DFT results

Task: estimate the SevenNet-l3i5 (machine-learned potential) result for AgTe2Se (I4/mmm, #139) (-4.5% uniaxial strain along [001]).
Answer: volume 25.9 Å³/atom

Q: What does DFT-PBE give for ordered In0.75Al0.25Sb0.5P0.5 (Amm2, #38) (on the lattice of In3AlAs2P2)?
A: The mean distance to the nearest neighbour is 2.497 Å and the mean distance from the Sb site to its 4 nearest neighbours is 2.678 Å.

Task: estimate the PET-MAD-S 1.6 (machine-learned potential) result for Ag2NiSn (P4/nmm, #129) (+1% biaxial strain in the (110) plane).
Answer: volume 16.7 Å³/atom

Q: What does EAM (force field) give for FePtNi2 (Pmm2, #25) (-3% biaxial strain in the (001) plane)?
A: The volume is 11.5 Å³/atom.

Task: estimate the DFT-PBEsol result for ordered NaTa0.5Nb0.5O3 (P4/mmm, #123).
Answer: density 5.653 g/cm³, mean distance to the nearest neighbour 2.130 Å, lattice constant a 3.938 Å, lattice constant c 7.877 Å and shortest distance from Nb to another atom 1.969 Å

Q: What does DFT-PBE give for Ba2TiTaO6 (P4/mmm, #123) (-1% biaxial strain in the (110) plane)?
A: The calculated band gap is 0.00 eV.

Task: estimate the DFT (LDA) result for InAl5PAs5 (Cm) (remark: doubtful).
Answer: hole mass (harmonic mean over directions) 0.226 m_e

Task: estimate the DFT-PBEsol result for scheelite-type YAsO4.
Answer: mean electron mass 0.48 m_e